Simulation summary

Compound  Symmetry  Functional  Average Bader volume of Ag [Å³]  Average Bader volume of Sn [Å³]  Average Bader volume of Se [Å³]
Ag3Sn3Se8  R-3m  r²SCAN+rVV10  21.7  17.4  29.7